TASK run on Ga on Si's site near the interface of amorphous SiO2 on amorphous InGaZnO4, 1.3 Å into the amorphous SiO2 from interface 1, at a site bonded to 4 O (remark: one site in one model; shallow levels aren't counted) finished: stable charge state across the a-InGaZnO4 band gap = -1 e
r²SCAN run on C_O + H near the interface of amorphous HfO2 on amorphous InGaZnO4, z = 6.7 Å into amorphous InGaZnO4, with z = 0 at interface 1 (remark: one site in one model; shallow levels aren't counted; the passivant doesn't stay bonded at the defect; a nearby site is lower; a lower state of another sort isn't counted; includes a wider rearrangement of the stack) finished: stable charge state across the a-InGaZnO4 band gap = 7 e
HSE06 run on C_O + H near the interface of amorphous Al2O3 on amorphous InGaZnO4, z = 6.3 Å into amorphous InGaZnO4, with z = 0 at interface 2 (remark: one site in one model; shallow levels aren't counted; the passivant doesn't stay bonded at the defect; the defect moves or rebonds away from this site; its depth differs with its charge) finished: stable charge state across the a-InGaZnO4 band gap = 7 e